Calculations on a dilute Si solute in Zr5NbC6 (C2/m) with DFT-r2SCAN yield a ΔH_sol(Si on C site) of 2.16 eV, a solution energy of Si on the C site at saturation of 2.90 eV and a ΔV per Si-for-C substitution of 11.8 Å^3. Calculations on TiNi6Ge (P4/mmm) with DFT-r2SCAN yield a volume of 11.2 A^3/atom. Calculations on Cd2ZnO3 (Imm2) with DFT-r2SCAN yield a net spin moment of 0.00 μB per atom. Calculations on the (120) surface of nickel tungstate (NiWO4) (P2/c) with r²SCAN+U+rVV10 yield a surface formation energy of 1.29 J/m2. Calculations on intermetallic Ti4Zn3Ga (Pmmm) with DFT-r2SCAN yield a particle elongation (Gibbs–Wulff construction) of 1.1, a flatness of the equilibrium crystal shape of 1.013, a weighted surface energy of the Wulff shape of 1.84 J/m2, a formation energy of a 5 nm nanoparticle of -0.116 eV atom⁻¹ and a degree of sphericity of the equilibrium crystal habit of 0.94. With DFT-r2SCAN, we obtain for kagome Fe3Sn2 (R-3m) a volumetric mass density of 8.19 g/cc, a decomposition energy ΔEd (compound minus competing phases) of 70 meV per atom, an atomization energy per atom of 4.03 eV atom⁻¹ and a density of states at the Fermi level of 0.53 per eV per atom. With DFT-r2SCAN, we obtain for the (100) surface of Mg3ScO4 (magnesium scandium oxide) (Pm-3m) a DFT-r2SCAN adsorption energy of atomic chlorine of -2.99 eV. Calculations on a neutral iron-site vacancy in intermetallic MnFe6Ga6 (Immm) (Fe-rich regime) with DFT-r2SCAN yield an E_form of 1.77 eV. Calculations on the (111) surface of rubidium metatitanate (Rb2TiO3) (Cmcm) with r²SCAN+rVV10 yield a surface formation energy of 0.60 J/m2. With PBE0, we obtain for Zr7TiV16O56 (zirconium titanium vanadium oxide) (R-3) a volume of 17.3 A^3/atom. With DFT-r2SCAN, we obtain for a neutral Ag vacancy in Ag3Sn2Ge3P6 (I-43m) (Ag-rich) an E_form of 0.51 eV. Calculations on intermetallic Ti3Al5 (Cmmm) with DFT-r2SCAN yield a modulus of elasticity in shear of 81 GPa and a modulus of elasticity of 197 GPa. Calculations on MnB2O4 (P21/c) with r²SCAN+U yield a lowest formation energy of an AB + BA antisite defect pair of 3.98 eV. With r²SCAN+rVV10, we obtain for MnTi7S24 (P1) (remark: the magnetic order is undecided) a net spin moment of 0.09 μB per atom. With DD-RSH-CAM with spin-orbit coupling, we obtain for wurtz-stannite Cu2MgSiS4 a calculated DD-RSH-CAM Eg(min. direct) − Eg(fundamental) of 0.00 eV. Calculations on intermetallic Y2Au2Sn (P4_2/mnm) with r²SCAN+rVV10 yield a volumetric mass density of 9.97 g/cc, a decomposition energy ΔEd (compound minus competing phases) of 28 meV per atom, an atomization energy per atom of 4.88 eV atom⁻¹ and a density of states at the Fermi level of 0.32 per eV per atom. With DFT-HSE06, we obtain for BiIn(BO3)2 (C2) a calculated energy band gap of 4.83 eV. Calculations on RbInO2 (rubidium indium oxide) (R-3m) with r²SCAN+rVV10 yield a net spin moment of 0.00 μB per atom. With r²SCAN+rVV10, we obtain for SnGeS4 (I-4) a bulk modulus K of 22 GPa. Calculations on CaPd6As4 (calcium palladium arsenide) (P-6m2) with DFT-r2SCAN yield a bulk modulus K of 132 GPa. With DFT-r2SCAN, we obtain for Sc2CoGeSi (C2/m) a formation energy from the elements of -0.83 eV atom⁻¹. With DFT-r2SCAN, we obtain for Cs3MgF5 (cesium magnesium fluoride) (I4/mcm) a formation energy from the elements of -3.19 eV atom⁻¹. Calculations on intermetallic PaCu2Ga2 (P4/nmm) with DFT-r2SCAN yield a formation energy from the elements of -0.31 eV atom⁻¹. Calculations on an isolated W solute atom in ScHf3N (scandium hafnium nitride) (Pmn2_1) with DFT-r2SCAN yield a ΔH_sol(W) of 1.05 eV, an enthalpy of solution of W at saturation of 1.30 eV and a volume change per W solute atom of -9.0 Å^3.